CsRb2InBrCl3 (space group Pm) was studied in DFT-HSE06, where its computed bandgap energy equals 4.34 eV. In experiments on Ta3Sn (A15, Pm-3n), the band gap is 0 eV (a metal, no gap). Ta₃Sn (space group Cmcm, orthorhombic) was studied in DFT-HSE06, where its computed bandgap energy equals 0.00 eV. Within TM, ordered Mg₀.₇₅Cd₀.₂₅S₀.₂₅Te₀.₇₅ (space group R3m, rhombohedral) is found to have a computed bandgap energy of 1.86 eV. InMnGaF₆ (space group P312, trigonal) (-1.5% (0001) biaxial strain) was studied in PBEsol0, where its computed bandgap energy equals 5.11 eV.